Simulation summary

Ba1 Fe1 Mn1 P2 (I$\bar{4}$m2, #119), (100) face, 7.6 Å film / DFT (LDA) / net magnetic moment: 0.79 μB/atom
Cd4STe3 (R3m), neutral Te vacancy (site 1 of 3), 32-atom cell / M05-2X / theoretical widest gap near the Fermi level: 3.251 eV / theoretical gap between filled and empty levels: 3.251 eV
Al4 Au1 Ba2 Ga3 (P$\bar{4}$m2, #115), neutral Al on the Ga site (5-fold site), 30-atom cell / hybrid DFT (HSE06) / density of states within about 0.4 eV of the Fermi level: 0.298 states/eV per atom
Ag2 In2 Pd1 Sc1 (I4/mmm, #139) / DFT (r2SCAN) / volume: 19.3 Å³/atom
Co1 Si3 Zr3 (C2/m, #12), Hf substituting for Zr (7-fold site), 1 in 18 / BLYP / density of states within about 0.4 eV of the Fermi level: 0.562 states/eV per atom
Ni1 Ru1 Y2 (Fm$\bar{3}$m, #225), (110) face, 9.5 Å film / HSEsol (remark: doubtful) / density of states within about 0.2 eV of the Fermi level: 0.561 states/eV per atom
TiCuAl4 (I4/mmm) / vdW-DF-cx / density of states within about 0.4 eV of the Fermi level: 0.804 states/eV per atom
Hf1 Se2 Ta1 Te2 (Cm, #8), sheet, 2 layers / DFT (LDA) (remark: doubtful) / work function: 4.64 eV
Nb4 Ti1 (C2/m, #12), (100) face, 13.4 Å film / N12 (remark: doubtful: it includes the strain energy of another functional's geometry) / surface energy: 2.71 J/m2
La3 Sb2 Sn1 (Immm, #71), (100) face, 9.0 Å film / DFT (r2SCAN) (remark: doubtful: the gap is so narrow that the bands may be crossed or inverted) / theoretical smallest direct gap: 0.134 eV
Ag3 Ca1 In1 (I4mm, #107), (100) face, 6.2 Å film / r²SCAN+SOC / density of states within about 0.2 eV of the Fermi level: 0.537 states/eV per atom
P8 Sc3 Y5 (R$\bar{3}$m, #166) / DFT-PBEsol / formation energy: -1.61 eV/atom